At the one-shot HSE06 on r²SCAN+rVV10 orbitals and geometries level, an unsupported 10-cation-layer (110) film of zinc-blende GaN (space group F-43m) (planes indexed in a 4.5 × 4.5 × 4.5 Å lattice, (2×2) surface mesh, loading of 6 H$_{2}$O/57 Å² on each face) (remark: not checked against measurements) shows an energy with respect to bulk wurtzite (P63mc) and gas-phase H$_{2}$O at 0 K of -141.4 meV per cation and a relative energy of the parent bulk structure with respect to wurtzite (P63mc) of 17.9 meV per cation.